Calculated properties

Q: What does DFT-r2SCAN give for ordered GaP0.25As0.375Sb0.375 in P3m1 (remark: doubtful: it includes the strain energy of another functional's geometry)?
A: The formation energy per atom is -0.3 eV atom⁻¹.

Q: What does MACE-MPA-0 (machine-learned potential) give for Fe2RuPd in P4/mmm (remark: not the ground state)?
A: The formation energy per atom is 0.1 eV atom⁻¹.

Q: What does RPBE give for Ta5TiN3 in Cm (remark: doubtful: it includes the strain energy of another functional's geometry)?
A: The formation energy per atom is -0.9 eV atom⁻¹.

Task: estimate the DFT-PBE result for PbSnGe2 in P3m1.
Answer: formation energy per atom 0.1 eV atom⁻¹

Q: What does DFT-PBE give for Mg5Co9Sb7 in P-6 (remark: doubtful: it includes the strain energy of another functional's geometry)?
A: The formation energy per atom is 0.1 eV atom⁻¹.

Q: What does DFT-PBE give for ordered In0.75Ga0.25P in P-43m?
A: The formation energy per atom is -0.3 eV atom⁻¹.

Task: estimate the DFT-PBE result for Li3Ag in P63/mmc.
Answer: formation energy per atom -0.2 eV atom⁻¹

Task: estimate the MACE-MPA-0 (machine-learned potential) result for Mo4InS8 in F-43m.
Answer: formation energy per atom -0.7 eV atom⁻¹

Q: What does DFT-PBE give for MnFe2Pt4Ni5 in Pmm2 (remark: doubtful: it includes the strain energy of another functional's geometry)?
A: The formation energy per atom is -0.2 eV atom⁻¹.

Task: estimate the rev-vdW-DF2 result for CdSnSTe in Amm2.
Answer: formation energy per atom -0.4 eV atom⁻¹

Q: What does DFT-PBE give for hexagonal Ni2In in P63/mmc?
A: The formation energy per atom is 0.0 eV atom⁻¹.

Q: What does DFT-PBE give for Hf2Ta3C5 in C2/m?
A: The formation energy per atom is -0.8 eV atom⁻¹.

Q: What does MACE-MPA-0+D3(BJ) (machine-learned potential) give for Cd3Mg3SSe5 in P3m1?
A: The formation energy per atom is -0.9 eV atom⁻¹.

Q: What does PET-OMat-S (machine-learned potential) give for ordered PbZnSe0.5S0.5Te in P3m1?
A: The formation energy per atom is -0.4 eV atom⁻¹.

Q: What does DFT (LDA) give for BaTiAg2Sb4 in P4mm?
A: The formation energy per atom is -0.3 eV atom⁻¹.

Task: estimate the SevenNet-0 (machine-learned potential) result for Li2SnCl6 in Fm-3m.
Answer: formation energy per atom -1.2 eV atom⁻¹

Q: What does DFT-PBEsol give for LuAl2GaO6 in R3?
A: The formation energy per atom is -2.9 eV atom⁻¹.

Task: estimate the PET-OMAD-S (machine-learned potential) result for In4S3Te3 in C2/m (remark: doubtful: it includes the strain energy of another functional's geometry).
Answer: formation energy per atom -0.3 eV atom⁻¹

Task: estimate the PBE+D3 result for BSi2N in Pmm2 (remark: doubtful: it includes the strain energy of another functional's geometry).
Answer: formation energy per atom 0.0 eV atom⁻¹

Task: estimate the DFT-PBEsol result for nickel tantalate (NiTa2O6) in P-1.
Answer: formation energy per atom -2.3 eV atom⁻¹

Q: What does PBE+D3(BJ) give for YPbPI2 in P-6m2?
A: The formation energy per atom is -0.6 eV atom⁻¹.

Q: What does DFT-PBEsol give for Hf3AlC2 MAX phase in P63/mmc?
A: The formation energy per atom is -0.9 eV atom⁻¹.

Task: estimate the revPBE result for AlNi2Cu2 in R-3m.
Answer: formation energy per atom -0.1 eV atom⁻¹

Task: estimate the DFT-PBEsol result for Hg2BeTe3 in P3m1.
Answer: formation energy per atom -0.1 eV atom⁻¹